Computed values

| formula | space group | system | theory | result |
|---|---|---|---|---|
| Al2O3 | Pm | - | HSE06 hybrid DFT | lattice constant a 7.198 Å; lattice constant b 3.044 Å; lattice constant c 7.585 Å |
| hexagonal WSi2 | P6222 | Tl substituting for Si, 1 in 18 | r2SCAN meta-GGA | lattice constant a 4.649 Å; lattice constant c 6.628 Å; mean distance from the doped site to its 10 nearest neighbours 2.731 Å; change in volume per atom 3.273 % |
| Fe₄GaGe₃ | R3 | As_Ge, 1 in 12 | GGA-PBEsol | lattice constant a 6.480 Å; lattice constant c 8.066 Å; mean distance from the doped site to its 13 nearest neighbours 2.649 Å; change in volume per atom -0.153 % |
| CdZnS₂ | Pmc2₁ | - | HSE06 hybrid DFT | lattice constant a 3.977 Å; lattice constant b 6.956 Å; lattice constant c 6.533 Å; density 4.446 g/cm³; mean distance to the nearest neighbour 2.400 Å; shortest distance between two atoms 2.347 Å |